First-principles data

* H_i defect in amorphous In-Ga-Zn oxide, cation ratio In:Ga:Zn = 3:1:1, sample of 32 electron-trapping sites, Fermi energy at the conduction band edge: DD-PBE0 (remark: a learned potential made the glass) percentage of sites with q = +1 as the lowest-energy charge state 100 %
* substitutional hydrogen on an oxygen site, H_O, in amorphous indium gallium zinc oxide (In:Ga:Zn = 1:3:2), sample of 24 electron-trapping sites, Fermi energy at the conduction band edge: r2SCAN meta-GGA (remark: a learned potential made the glass; not checked against measurements) percentage of sites with q = +1 as the lowest-energy charge state 100 %
* one H sitting in an O vacancy of amorphous In-Zn oxide having In:Zn = 1:1, sample of 15 electron-trapping sites, Fermi energy at the conduction band edge: r2SCAN meta-GGA (remark: a learned potential made the glass; not checked against measurements) percentage of sites with q = +1 as the lowest-energy charge state 100 %
* one H sitting in an O vacancy of amorphous Ga-Zn oxide having Ga:Zn = 1:1, sample of 24 electron-trapping sites, Fermi energy at the conduction band edge: r2SCAN meta-GGA (remark: a learned potential made the glass; not checked against measurements) percentage of sites with q = +1 as the lowest-energy charge state 96 %, percentage of sites with q = -1 as the lowest-energy charge state 4 %
* substitutional hydrogen on an oxygen site, H_O, in amorphous indium gallium zinc oxide (In:Ga:Zn = 10:1:1), sample of 18 electron-trapping sites, Fermi energy at the conduction band edge: r2SCAN meta-GGA (remark: a learned potential made the glass; not checked against measurements) percentage of sites with q = +1 as the lowest-energy charge state 100 %
* interstitial H in non-crystalline In-Ga oxide of metal ratio In:Ga = 1:1, sample of 32 electron-trapping sites, Fermi energy at the conduction band edge: r2SCAN meta-GGA (remark: a learned potential made the glass) percentage of sites with q = +1 as the lowest-energy charge state 100 %
* interstitial H in amorphous In-Ga-Zn oxide (In:Ga:Zn = 4:1:1), 28 sampled sites that can trap electrons, Fermi level at the conduction band minimum: DD-PBE0 (remark: a learned potential made the glass) percentage of sites with q = +1 as the lowest-energy charge state 100 %
* interstitial H in loosely packed, low-density amorphous InGaZnO4 (5.53 g/cm³), sample of 29 electron-trapping sites, Fermi energy at the conduction band edge: HSE06 (relaxed in HSE06) (remark: a learned potential made the glass) percentage of sites with q = +1 as the lowest-energy charge state 97 %, percentage of sites with q = -1 as the lowest-energy charge state 3 %
* interstitial H in non-crystalline Ga-Zn oxide of metal ratio Ga:Zn = 1:5, sample of 28 electron-trapping sites, Fermi energy at the conduction band edge: HSE06 hybrid DFT (remark: a learned potential made the glass) percentage of sites with q = +1 as the lowest-energy charge state 100 %
* interstitial H in non-crystalline In-Ga oxide of metal ratio In:Ga = 1:2, sample of 32 electron-trapping sites, Fermi energy at the conduction band edge: HISS (remark: a learned potential made the glass) percentage of sites with q = +1 as the lowest-energy charge state 84 %, percentage of sites with q = -1 as the lowest-energy charge state 16 %
* substitutional hydrogen on an oxygen site, H_O, in amorphous indium gallium zinc oxide (In:Ga:Zn = 1:4:1), sample of 24 electron-trapping sites, Fermi energy at the conduction band edge: HISS (remark: a learned potential made the glass; not checked against measurements) percentage of sites with q = +1 as the lowest-energy charge state 67 %, percentage of sites with q = -1 as the lowest-energy charge state 33 %
* substitutional hydrogen on an oxygen site, H_O, in amorphous indium gallium zinc oxide (In:Ga:Zn = 1:2:1), sample of 24 electron-trapping sites, Fermi energy at the conduction band edge: r2SCAN meta-GGA (remark: a learned potential made the glass; not checked against measurements) percentage of sites with q = +1 as the lowest-energy charge state 96 %, percentage of sites with q = -1 as the lowest-energy charge state 4 %